First-principles data

rhombohedral KPd<sub>2</sub>F<sub>6</sub> (R-3)
functional: HSE06 hybrid DFT
calculated least direct gap: 2.27 eV
density: 4.27 g/cm³
energy above competing phases: 50 meV/atom

Na2BiO3 (C2)
functional: DD-r2SCANH with spin-orbit coupling
calculated band gap: 3.30 eV

orthorhombic LuFe<sub>2</sub>Si<sub>2</sub> (Pbcm)
functional: r2SCAN meta-GGA
formation energy: -0.51 eV per atom

triclinic W<sub>2</sub>NCl<sub>8</sub> (P-1)
functional: r2SCAN+U+rVV10
formation energy: -0.88 eV per atom

monoclinic Cu<sub>2</sub>MgTiO<sub>4</sub> (C2/c)
functional: r2SCAN meta-GGA
density: 4.84 g/cm³
energy above competing phases: 13 meV/atom
cohesive energy: 5.40 eV/atom

orthorhombic Ga<sub>2</sub>SeS<sub>2</sub> (Imm2)
functional: DD-RSH-CAM with spin-orbit coupling
calculated excess of the least direct gap over the band gap by DD-RSH-CAM: 0.15 eV

CoO(OH) (Pnma)
functional: r2SCAN+rVV10
density: 5.36 g/cm³
cohesive energy: 4.56 eV/atom
experiment: CoO(OH) (NaHF2 type, R-3m): density 4.92 g/cm³ (X-ray density, X-ray powder diffraction)

tetragonal CsIr<sub>2</sub>GeSi (I4mm)
functional: r2SCAN meta-GGA
density: 8.33 g/cm³
cohesive energy: 5.11 eV/atom
states at Fermi level: 0.51 per eV per atom